First-principles data

A freestanding 1.21-nm-thick (110)-oriented thin film of rhodium metal (Fm-3m) (9 layers of atoms, upper face decorated with ordered nitrogen adatoms (9.8 nm⁻²), J ∥ [001], T = 300 K) was studied in RPBE on rescaled r2SCAN geometries (remark: not checked against measurements; functionals differ widely on its moments), where its Sharvin conductance per width GSh/W at a Fermi-level offset of -0.2 eV equals 17.9 G₀/nm, its Sharvin conductance per width GSh/W at a Fermi-level offset of -0.1 eV equals 18.5 G₀/nm, its Sharvin conductance per width GSh/W at a Fermi-level offset of +0.1 eV equals 15.6 G₀/nm and its Sharvin conductance per width GSh/W at a Fermi-level offset of +0.2 eV equals 17.2 G₀/nm. The tellurium recoil atom in antimony(III) telluride (tetradymite structure, primary knock-on with 3 Sb bonds, 140 atoms at 0 K, r2SCAN+rVV10 cell, initial momentum along [-1 0.34 0.66 -0.45], 100° from the nearest bonded neighbour, 1.7 Å impact parameter on the Te atom 3.5 Å ahead, recoil energy 17.2 eV, single run) was studied in PBEsol on r2SCAN geometries (remark: not checked against measurements), where its stored energy of the relaxed damage equals 2.41 eV.